Calculated properties

Within r2SCAN+rVV10, a wurtzite Al0.67Sc0.33N(0001) thin-film capacitor with its top and bottom Mo(110) electrodes shorted together (8 cation planes thick, ordered alloy with zigzag chains of the rarer cation, bcc Mo strained to fit the film, abrupt single-domain model, with 1/3 N removed for each outermost cation at its top interface) (remark: not checked against measurements; such voltages were far off in lab checks, mostly with the wrong sign) is found to have a built-in potential at zero displacement field (top minus bottom electron barrier) of -0.33 V.
a shorted capacitor of polar (Pca21) ZrO2 (111) between Ru(0001) electrodes (6 cation planes thick, hcp Ru strained to fit the film, abrupt single-domain model, polarization counted from cubic fluorite, with 1 O added for each outermost cation at its top interface) was studied in PBEsol on r2SCAN+rVV10 geometries (remark: not checked against measurements; such voltages were far off in lab checks, mostly with the wrong sign), where its built-in potential at zero displacement field (top minus bottom electron barrier) equals 0.43 V.
a tetragonal PbTiO3(001) thin film (space group P4mm) with iridium (001) top and bottom electrodes shorted together (N = 16 cation planes, terminations TiO2 (bottom) and PbO (top), Ir electrodes, fcc, in-plane lattice set by the film, sharp interfaces, single domain) was studied in TASK on r2SCAN+rVV10 geometries (remark: not checked against measurements; carriers spilled into the film in r2SCAN+rVV10, so barriers and fields reflect a pinned band edge, not the interface; such voltages were far off in lab checks, mostly with the wrong sign), where its built-in potential at zero displacement field (top minus bottom electron barrier) equals 0.93 V.